Computed values

1. bare InP(110), O atom (bonded to H and O, and to In of the surface) of intact adsorbed H2O2, coverage 0.68 per nm²: r2SCAN ΔSCF on r2SCAN+rVV10 geometries (remark: its lab check passed, but had no case like this; at best metastable, as a reacted form is lower; less sure, as electrons probably drifted into a level that the hole pulls down) binding energy E_b of the oxygen 1s level with respect to the vacuum level of the surface without adsorbates (calibrated to one measured line) 538.67 eV
2. Si–Ge bond cleavage in SiF3-Ge(SiH3)3 (a cluster model of SiGe) by OH⁻ in aqueous solution, 3 further explicit waters, etchant at 1 mol/L, associative path: ωB97M-V/SMD//B3LYP-D4 (remark: this method missed its lab check) Gibbs free energy of the first intermediate (adduct) relative to the separated reactants at 25 °C -76.3 kJ mol⁻¹, free energy of the second transition state (Si–Ge bond breaking) relative to the isolated reactants at 25 °C -52.4 kJ mol⁻¹, relative free energy of the bond-cleaved second intermediate bearing a new group on its center (25 °C, sum of isolated reactants set to zero) -65.2 kJ mol⁻¹, relative Gibbs energy of the third transition state (Si-O bond formation, 25 °C, separated reactants = 0) -57.3 kJ mol⁻¹, Gibbs free energy of intermediate 3 (bond cleaved, new group on the central atom) relative to the separated reactants at 25 °C -67.8 kJ mol⁻¹, free energy of the fourth intermediate referenced to the isolated reactants, bond broken with a new group on the centre, T = 25 °C -62.1 kJ mol⁻¹
3. elementary step HCOOH* ⟶ HCOO* + H* on a Ru(0001) surface precovered with 2,4-dimethylpentadienyl (C7H11) at 1.3 nm⁻², 1.59 nm² cell, dmpd: 2,4-dimethylpentadienyl: RPBE//rev-vdW-DF2 (remark: any barrier to entering the layer is left out) transition-state energy relative to the gas-phase reactant 0.16 eV
4. tungsten carbide (P-6m2, no. 187), WC-type structure, in compression along [0001], other stresses relaxed: DFT-r2SCAN separation of the tungsten–carbon neighbours most extended by the load at 20% applied compressive strain 2.149 angstrom
5. the reaction 5 Mo(N(CH3)2)4(g) + 3 SiH4(g) → Mo5Si3(s) + 16 HN(CH3)2(g) + 4 CH3NCH2(g): ωB97M-V with measured sublimation enthalpies and rev-vdW-DF2's formation energy of the solid (remark: this method missed its lab check) 298 K reaction enthalpy -11.42 eV
6. hydroxylated anatase TiO2(001) surface (4.7 terminal OH/nm²), surface Ti atom (bonded to 5 O, and to N of the adsorbate; 1.5 Å below the adsorbate-free surface's top heavy atom) beside intact adsorbed SiMe2(NMe2)2, coverage 0.78 per nm²: r2SCAN ΔSCF on r2SCAN+rVV10 geometries (remark: its lab check passed, but had no case like this; the real surface's full reconstruction is left out; at best metastable, as a reacted form is lower; less sure for a transition metal in a compound) Ti 2p3/2 CLS in the initial-state approximation, relative to the substrate peak -0.19 eV
7. amorphous In-Ga-Zn-O (In:Ga:Zn = 3:1:1), In atom (bonded to 6 O at 2.13 to 2.22 Å), defect-free, quenched sample 7: LAK on r2SCAN geometries (remark: such values missed their lab check, which had only other elements; a learned potential made the glass) ¹¹⁵In quadrupolar coupling constant C_Q -57 MHz
8. one Cl atom on free-standing monolayer 1H-MoS2 with two S vacancies, one in each face and as close as they can be: r2SCAN+rVV10 (remark: bonds of the sheet break open) zero-point energy correction to the permeation barrier from the adsorption site 0.00 eV